Simulation summary

Crystal & Symmetry & Method & Remark & Energy of mixing ΔE$_{mix}$ (reference states: ZnGeAs$_2$ and ZnSiAs$_2$, both in space group Ama2) [meV/atom] \\
\hline
Zn$_2$SiGeAs$_4$ & Ama2 & BLYP & doubtful: it includes the strain energy of another functional's geometry & -7.617 \\